{"compound": "amorphous SiO₂ with 4.1 OH/nm²", "system": "reaction Ru(C6H6)(chd) → Ru(C6H6)* + chd (Ru(C6H6)(chd) = (benzene)(1,3-cyclohexadiene)ruthenium) at a full inhibitor layer of (dimethylamino)trimethylsilane (bound by SiMe3(NMe2) + H* → SiC3H9* + C2H7N; 2.8 per nm²), 1.45 nm² surface unit cell", "method": "r2SCAN+rVV10", "remark": "not checked against measurements; a higher saddle may lie on the way; from a constrained structure, not a true saddle; one patch of a glass that a learned potential made; the constraint may raise the top; the slab has a lower form; the true top may be higher", "TS energy relative to separated reactants [eV]": 4.00, "activation energy from the adsorbed state [eV]": 4.64, "TS energy on the inhibited surface relative to that on the uninhibited surface, each at its best site [eV]": 3.39}
{"compound": "a-Si₃N₄ surface bearing 4.3 NH₂ groups and 4.3 NH groups per nm²", "system": "reaction [C3H4F3S]* + MoCl5 → Cl* + [C3H4F3S]MoCl4 at a full inhibitor layer of CF3C2H4SH (bound by CF3C2H4SH + NH2* → C3H4SF3* + NH3; 3.4 per nm²), less one molecule per cell,, 1.16 nm² surface unit cell", "method": "optB88-vdW//r2SCAN+rVV10", "remark": "not checked against measurements; its edge-sharing tetrahedra may be unusually reactive; one patch of a glass that a learned potential made; the reference layer relaxed to a lower form; the slab has a lower form", "TS energy relative to separated reactants [eV]": -0.11, "activation energy from the adsorbed state [eV]": 1.12, "reaction energy from the separated reactants to the adsorbed products [eV]": -1.32, "reaction energy to the fully separated products, referenced to the separated reactants [eV]": -0.04}
{"compound": "clean Ru(0001) surface", "system": "reaction Ru(tmm)(CO)3 → C7H5O3Ru* + H* (by C-H scission; Ru(tmm)(CO)3 = tricarbonyl(trimethylenemethane)ruthenium) at a full inhibitor layer of 3-hexyne (bound by hexyne → C6H9* + ½ H2; 3.2 per nm²), 1.57 nm² surface unit cell", "method": "optB88-vdW//r2SCAN+rVV10", "remark": "not checked against measurements; the inhibitors move aside, over an unknown barrier", "TS energy relative to separated reactants [eV]": 1.60, "activation energy from the adsorbed state [eV]": 2.13, "TS energy on the inhibited surface relative to that on the uninhibited surface, each at its best site [eV]": 4.33, "reaction energy from the separated reactants to the adsorbed products [eV]": 0.72}